Calculated properties

* Si [Fd-3m, no. 227], ordered substitutional alloy with B occupying 1/16 of the Si sites, Si15B (F-43m), uncharged cell, stretched in the [111] direction with all other strains free to relax: DFT-PBEsol (remark: not checked against measurements; earlier instabilities weren't tested) ideal tensile strength (first maximum of the true stress) 20.9 GPa, engineering strain at the peak of the tensile stress–strain curve 17.5 %, Δσ_ideal/σ_ideal(pure host) 3.4 %